Computed values

compound	theory	remark	work of separation (WoS) [J m⁻²]
WSi2(110) (I4/mmm) deposited on BaO2(001) (I4/mmm)	r2SCAN+rVV10	this method failed a lab check: work of separation	2.22